compound	symmetry	case	functional	remark	result
amorphous In-Ga-Zn oxide (In:Ga:Zn = 1:3:6)	-	O atom (bonded to 1 Ga and 3 Zn; 3.37 Å from the defect) at interstitial H (charge -1; as a hydroxyl; nearest metals Zn at 2.4 Å, Ga at 2.4 Å, Zn at 2.5 Å, Zn at 2.6 Å and Ga at 2.6 Å)	DFT-r2SCAN	not checked against measurements; a learned potential made the glass; metals trap two of the electrons, and in HSE06 such forms are almost never as stable as charge +1; includes a lasting rearrangement of the glass; without the cell's charged background, about 0.2 eV higher per unit of positive charge; with the core hole its sign may differ	initial-state O 1s core-level binding energy shift relative to the O average in the defect-free film 0.16 eV; defect-induced initial-state shift in the O 1s binding energy of the same atom -0.58 eV
cubic zinc selenide	-	germanium substitutional on zinc (GeZn), [defect] = 1×10²⁰ cm⁻³, q = +2, ignoring scattering from mobile carriers	HSE06 (partly with r2SCAN force constants) + T-matrix and Boltzmann transport	the same calculation in r2SCAN missed its lab check on dopants that give free carriers; the defect's scattering is probably a little low; the change in the bonds probably reaches beyond the atoms calculated	mean phonon scattering rate at 0.5 THz due solely to defect-induced IFC changes 0.022 ns⁻¹; mean phonon scattering rate at 1 THz due solely to defect-induced IFC changes 0.45 ns⁻¹; mean phonon scattering rate at 1.5 THz due solely to defect-induced IFC changes 7.6 ns⁻¹; mean phonon scattering rate at 2 THz due solely to defect-induced IFC changes 65 ns⁻¹; mean phonon scattering rate at 3 THz due solely to defect-induced IFC changes 42 ns⁻¹
initially bare Al(111), then modified (added Cl: 7.3 per nm²)	-	recoil ejection of AlCl2 from the surface, kick along the outward normal to the group AlCl2 as a whole, which has 2 Al-Cl bonds to the surface and whose Al lies 2.07 Å below the highest atom, 0.83 nm² cell at 0 K, one trajectory after a recoil of 6.847 eV, the departing fragment being the kicked atoms with any ligands that hung on them, less any that have broken away	r2SCAN molecular dynamics	the fragment may still share charge with the slab where its flight was stopped	restoring force on the departing fragment at 14.95 fs 2.34 eV/Å; restoring force on the departing fragment at 29.46 fs 3.01 eV/Å; restoring force on the departing fragment at 48.85 fs 3.31 eV/Å; restoring force on the departing fragment at 71.98 fs 3.37 eV/Å; restoring force on the departing fragment at 113.08 fs 0.68 eV/Å
(Be, Zr) co-doped layered hexagonal AlN with 4.17% Be and 4.17% Zr on the cation sites, layers held flat	-	stress-free, Al₄₄Be₂Zr₂N₄₈ SQS supercell, one configuration	r2SCAN+rVV10	not checked against measurements	a-axis lattice constant 3.296 Å; cell parameter c 4.184 Å
amorphous GaZnO_x (Ga/Zn = 1/5)	-	O atom (of those within 4 Å) whose 1s level changes most at an O vacancy holding one H (charge +1)	DFT-r2SCAN	such values missed their lab check; a learned potential made the glass; some sites include a lasting rearrangement of the glass	¹⁷O C_Q magnitude (mean of 22 sites) 3.93 MHz; smallest absolute ¹⁷O NQCC (C_Q) of 22 oxygen sites 1.68 MHz; ¹⁷O C_Q magnitude (max of 22 sites) 6.14 MHz; SD (1σ) of abs(C_Q) for ¹⁷O over 22 sites 1.26 MHz; site-averaged magnitude of C_Q for ¹⁷O coordinated to 1 Ga and 2 Zn (7 sites) 5.08 MHz; site-averaged magnitude of C_Q for ¹⁷O coordinated to 1 Ga and 3 Zn (7 sites) 2.85 MHz
amorphous GaZnO_x (Ga/Zn = 5/1)	-	O atom (neighbours Ga at 1.86 Å (which has 4 O), Ga at 1.89 Å (4 O), Ga at 1.93 Å (5 O); 2.45 Å from the defect) at interstitial H (charge -1; as H on metal; nearest metals Ga at 1.7 Å, Ga at 1.8 Å, Ga at 2.8 Å, Ga at 3.0 Å and Ga at 3.6 Å)	LAK on r2SCAN geometries	such values missed their lab check; a learned potential made the glass; usually not the lowest form at this charge; includes a lasting rearrangement of the glass	C_Q (e²qQ/h) of ¹⁷O 5.65 MHz; quadrupolar asymmetry parameter ηQ 0.36
MoN (molybdenum mononitride)	Pnma, #62	interstitial phosphorus (Pᵢ), P kicks out one N and occupies its site, P2 partial pressure of 1 bar, neglecting compound formation	r2SCAN+rVV10 on rescaled r2SCAN geometries	not checked against measurements; the defect's cell may have distorted, which slightly raises its energy; the small cell strains the interstitial, raising its energy	log10 of the phosphorus solubility (atoms per host atom) at 100 °C -53.2; log10 of the phosphorus solubility (atoms per host atom) at 400 °C -31.7; log10 of the phosphorus solubility (atoms per host atom) at 800 °C -21.6
Pca2_1 Hf₀.₅Zr₀.₅O₂(001) ferroelectric capacitor with RuAl(110) top and bottom electrodes in short circuit	-	8 cation planes thick, ordered alloy, CsCl-type RuAl strained to fit the film, abrupt single-domain model, polarization counted from cubic fluorite, with 1/2 O removed and 1/2 N added for each outermost cation at its top interface, at the top electrode	TASK on r2SCAN+rVV10 geometries	the same calculation in r2SCAN+rVV10 missed its lab check; includes any change in the interface's bonding	ΔΦB for electrons (P away from electrode − P toward electrode) -0.04 eV
zinc-blende ZnTe	-	nitrogen substitutional on tellurium (NTe), charge state -1	PBEsol (partly with r2SCAN force constants) + T-matrix	not checked against measurements; the defect's scattering is probably a little low; a charged defect's resonance can depend on the cell's size	lowest resonant phonon-scattering frequency, sharp or broad, from the scattering phase shifts 2.3 THz
(0001) twin boundary in WC-type TaN	-	0 K tensile test along the boundary normal without Poisson contraction, 16-site bicrystal, smallest width 2.9 Å, boundary separation 11 Å, cutoff energy 520 eV, strain referenced to the pristine bicrystal length, tensile positive	RPBE	-	stress along the loading direction at 16.5% strain 74.3 GPa; stress along the loading direction at 17.25% strain 73.7 GPa; stress along the loading direction at 18% strain 72.9 GPa
rock salt ZnO with Ga on 12.5% of the cation sites and compensating vacancies on 6.25% of the cation sites	-	stress-free, one quasi-random Zn39Ga6O48 cell	DFT (LDA)	-	a-axis lattice constant 4.201 Å
ZrB₂ (zirconium diboride)	P6/mmm, #191	magnesium diffusing by the vacancy mechanism, Zr sublattice, paired with V_Zr, rich limits at the elemental references or the onset of spontaneous vacancy formation, other compounds not considered	optB86b-vdW on r2SCAN geometries	the same calculation in r2SCAN missed its lab check; may not be converged with the cell's size; diffusion in real samples may be far faster	Ea for diffusion, equilibrium cv, Zr-rich 10.89 eV; Ea for diffusion, equilibrium cv, B-rich 7.73 eV
clean TiN(100) slab	-	surface N atom (bonded to 5 Ti, and to Ga of the adsorbate; 0.1 Å below the adsorbate-free surface's top heavy atom) beside the adsorbed product of the step GaMe3 → GaMe2* + Me*, adsorbate coverage of 0.86 per nm²	RPBE ΔSCF on r2SCAN+rVV10 geometries	its lab check passed, but had no case like this; the program warned about the relaxation's electronic state; the product may have lower forms	BE(N 1s) relative to the Fermi edge with single-line experimental calibration 396.99 eV; N 1s relative binding energy (substrate line set to zero) -0.23 eV
gaseous RuH(CO)3	-	name: tricarbonylhydridoruthenium	G0W0@ωB97X-D3(BJ)//ωB97X-D3(BJ)	not checked against measurements	binding energy of occupied level 7, counted from the highest, with levels of like energy grouped 10.5 eV; binding energy of occupied level 8, counted from the highest, with levels of like energy grouped 14.5 eV; binding energy of occupied level 9, counted from the highest, with levels of like energy grouped 15.6 eV; binding energy of occupied level 10, counted from the highest, with levels of like energy grouped 15.7 eV; binding energy of occupied level 11, counted from the highest, with levels of like energy grouped 16.2 eV; binding energy of occupied level 12, counted from the highest, with levels of like energy grouped 16.5 eV
sapphire (alumina)	-	carbon–vacancy complex (CO–VO), net magnetization 1 μB (q = +1), 0 μB (q = 0), metastable geometry for q = +1	HISS	such barriers missed their lab check, and real ones can be far lower	Marcus activation energy for electron capture by the defect in charge state +1 2.11 eV; classical barrier for hole capture at charge state 0 (configuration-coordinate diagram) 2.11 eV; Marcus barrier height for hole trapping at the defect with charge 0 2.15 eV
zircon-type ZrSiO₄	-	cerium substitutional on silicon (CeSi)	r2SCAN with HSE06 band edges	a further charge may be stable; not checked against measurements	max. stable charge state q 2 e; lowest stable charge state -1 e